Computed values

| crystal | case | method | remark | quadrupole coupling C_Q of ¹⁷O [MHz] |
|---|---|---|---|---|
| amorphous 4:1:1 indium-gallium-zinc oxide | O atom (bonded to 4 In; 2.97 Å from the defect) at interstitial H (charge -1; as a hydroxyl; nearest metals In at 2.6 Å, In at 2.7 Å, In at 2.7 Å, In at 3.0 Å and In at 3.1 Å) | LAK on r²SCAN geometries | such values missed their lab check; a learned potential made the glass; it may ionize in a larger cell; metals trap two of the electrons, and in HSE06 such forms are almost never as stable as charge +1 | -1.82 |
| amorphous gallium-zinc oxide (1:1 Ga:Zn) | O atom (bonded to 2 Ga and 1 Zn at 1.83 to 1.90 Å) (the higher in coupling of 2 such), quenched structure 8, no defects | HSE06 on r²SCAN geometries | such values missed their lab check; a learned potential made the glass | 6.08 |